Simulation summary

According to rev-vdW-DF2, an ordered monolayer of the amine C10H6F17N (R-NH2 → RNH2*, R = 1H,1H,2H,2H-perfluorodecyl) on bare WC(0001), ending in W (packing density 2.73 molecules/nm², 1 per supercell) (remark: this kind of calculation missed its lab check) has a monolayer height, measured from the uncoated surface's highest atom to the molecules' highest atom with H omitted of 11.4 Å. According to HISS + transition-state theory with a kT/h prefactor, an O vacancy near the interface of Al2O3 on 4H-SiC(0001) (3.4 Å into the amorphous Al2O3 from interface 1, the Si face, (0001), of 4H-SiC against Al2O3, total charge +1, reaction: H in the O vacancy → the vacancy + H on a nearby anion) (remark: one path at one site in one model; may include a change elsewhere in the stack; more than one step, with one saddle converged; the products have a lower arrangement; not checked against measurements) has a log10 of the ZPE-corrected reverse rate constant in s⁻¹ at 125 °C of -3.5 and a log10 of the ZPE-corrected reverse rate constant in s⁻¹ at 400 °C of 3.5. At the RPBE//r2SCAN+rVV10 level, the reaction Mg (adatom) + Al (top layer) → Mg (top layer) + Al (adatom) (an adatom's exchange into the top layer) on bare AlAs(110) surface (1.36 nm² supercell) (remark: not checked against measurements) shows a net energy change on reaction, ΔE of 0.12 eV. At the harmonic transition-state theory on r2SCAN+rVV10//rev-vdW-DF2 level, AlH(CH₃)₂* dissociation to AlH(CH₃)* and CH₃* on the Al-terminated Al₃Ta(110) surface at a precoverage of 17.9 Ta nm⁻² (supercell area of 1.4 nm²) (remark: the same calculation in rev-vdW-DF2 missed its lab check on clean surfaces' barriers; it may split as it lands; the barrier may be too high, as the path starts above the reactants' lowest state; further bonds break past the saddle) shows a lg(k_fwd/s⁻¹) at 200 °C of 9.7, a lg(k_fwd/s⁻¹) at 300 °C of 10.3 and a lg(k_fwd/s⁻¹) at 400 °C of 10.8.